{"formula": "LaPaAl2", "sg": "Amm2", "xc": "DFT-r2SCAN", "density [g/cm3]": 6.60, "ΔE vs. competing phases [meV per atom]": 281, "cohesive energy per atom [eV atom⁻¹]": 4.50, "density of states at the Fermi level [per eV per atom]": 0.80}
{"formula": "BaCuO2", "sg": "No. 63", "xc": "DFT-HSE06", "mean atomic volume [Å³ per atom]": 16}
{"formula": "Ba3ScS4Br", "sg": "No. 140", "xc": "DFT-PBE", "density [g/cm3]": 4.17, "ΔE vs. competing phases [meV per atom]": 42, "cohesive energy per atom [eV atom⁻¹]": 4.67}
{"formula": "CsB2F7", "sg": "No. 2", "xc": "r²SCAN0", "theoretical E_g (direct) [eV]": 11.57, "density [g/cm3]": 2.78, "ΔE vs. competing phases [meV per atom]": -9}
{"formula": "FePS", "sg": "No. 14", "xc": "DFT-r2SCAN", "shear modulus G [GPa]": 141.5, "elastic modulus [GPa]": 329}
{"formula": "orthorhombic Nd2NiO4", "sg": "No. 64", "xc": "r²SCAN+U", "formation enthalpy [eV atom⁻¹]": -3.0}
{"formula": "Co5B2P", "sg": "I4/mcm", "xc": "DFT-PBE", "formation enthalpy [eV atom⁻¹]": -0.4}
{"formula": "NbMoBe4", "sg": "F-43m", "xc": "DFT-r2SCAN", "formation enthalpy [eV atom⁻¹]": -0.3}
{"formula": "Hf3TiGe2", "sg": "P42/mmc", "xc": "DFT-r2SCAN", "mean atomic volume [Å³ per atom]": 19}
{"formula": "KYSn", "sg": "Pnma", "case": "no spin", "xc": "DFT-PBE", "density [g/cm3]": 3.80, "cohesive energy per atom [eV atom⁻¹]": 3.09}
{"formula": "Hg9O6Br2", "sg": "No. 1", "xc": "r²SCAN+D4", "theoretical E_g (direct) [eV]": 1.55}
{"formula": "K3RhF6", "sg": "No. 225", "xc": "DFT-HSE06", "theoretical E_g [eV]": 4.8}
{"formula": "KH4Cl5", "sg": "I41md", "case": "start: r²SCAN", "xc": "G0W0 from r²SCAN", "minimum direct G0W0 band gap (r2SCAN starting point) [eV]": 9.01, "minimum direct gap minus fundamental gap from G0W0 on top of r2SCAN [eV]": 0.20}
{"formula": "LuCl3", "sg": "R-3", "xc": "HSE06+D3", "mean atomic volume [Å³ per atom]": 28}
{"formula": "LaRh2Ga3", "sg": "No. 65", "xc": "DFT-PBE", "mean atomic volume [Å³ per atom]": 18}
{"formula": "Na2PtAs2", "sg": "P21/c", "xc": "DFT-r2SCAN", "density [g/cm3]": 6.49, "ΔE vs. competing phases [meV per atom]": -46, "cohesive energy per atom [eV atom⁻¹]": 3.36}
{"formula": "CoVO3", "sg": "No. 9", "xc": "r²SCAN+U", "magnetic moment [Bohr magnetons per atom]": 0.0}
{"formula": "KBi2FeO6", "sg": "R3", "xc": "DFT-HSE06", "mean atomic volume [Å³ per atom]": 13}
{"formula": "Pb2VTcO6", "sg": "C2/m", "xc": "r²SCAN+U", "largest atomic magnetic moment [Bohr magnetons]": 1.46, "magnetisation μ_0M [T]": 0.00, "energy change from FM to the most stable non-FM ordering [meV per magnetic atom]": -123}
{"formula": "MgW3N6", "sg": "No. 194", "xc": "DFT-r2SCAN", "high-frequency dielectric constant": 11.52, "lowest Γ-point optical vibrational wavenumber [cm-1]": 49, "highest Γ-point phonon frequency including LO–TO splitting [cm-1]": 1084}
{"formula": "BaO", "sg": "No. 129", "xc": "r²SCANh", "theoretical E_g [eV]": 4.9, "measured": "BaO (Fm-3m): band gap 4.2 eV (single crystal)"}
{"formula": "Mn3CrO6", "sg": "No. 206", "xc": "r²SCAN+U", "formation enthalpy [eV atom⁻¹]": -2.1}
{"formula": "Mn2Co4AlSi", "sg": "No. 123", "xc": "DFT-r2SCAN", "magnetic moment [Bohr magnetons per atom]": 1.1}
{"formula": "Cl2O4", "sg": "No. 62", "xc": "r²SCAN+D4", "density [g/cm3]": 2.21, "ΔE vs. competing phases [meV per atom]": 247}
{"formula": "CsZnAlF6", "sg": "No. 74", "xc": "DFT-HSE06", "theoretical E_g [eV]": 7.6}
{"formula": "BiRuI", "sg": "P21/m", "xc": "DFT-r2SCAN", "magnetic moment [Bohr magnetons per atom]": 0.0}
{"formula": "cubic perovskite RbPbCl3", "xc": "DFT-r2SCAN", "theoretical E_g (direct) [eV]": 2.45}
{"formula": "Ta3GaC2", "sg": "No. 164", "xc": "DFT-r2SCAN", "density [g/cm3]": 13.31, "cohesive energy per atom [eV atom⁻¹]": 7.54, "density of states at the Fermi level [per eV per atom]": 0.23}
{"formula": "GaSe", "sg": "P-6m2", "xc": "an optimally tuned hybrid (PBE-based)", "tuned short-range exact-exchange admixture [%]": 31.2, "quadratic spread of the Wannier function used to tune the functional [Å²]": 2.66}
{"formula": "Li6MgMoO6F2", "sg": "Fm-3m", "xc": "DFT-r2SCAN", "shear modulus G [GPa]": 97, "elastic modulus [GPa]": 234}
{"formula": "La2CoTcO6", "sg": "P21/c", "case": "double counting: following, kelvin: 600", "xc": "PBEsol+DMFT at 600 K, paramagnetic", "paramagnetic DFT+DMFT gap [eV]": 1.9, "largest long-lived local moment along one axis in paramagnetic DMFT [Bohr magnetons]": 2.8, "maximum DMFT instantaneous local moment √⟨m_z²⟩ [Bohr magnetons]": 2.88}
{"formula": "Y2Fe3Ir", "sg": "No. 166", "xc": "DFT-PBE", "magnetic moment [Bohr magnetons per atom]": 1.0}